Computed values

* paraelectric hexagonal YGaO3: DFT (LDA) (remark: doubtful: it includes the strain energy of another functional's geometry) energy of formation -3.06 eV/atom
* PbAs2Se2Te2 [R-3m]: DFT (LDA) energy of formation -0.19 eV/atom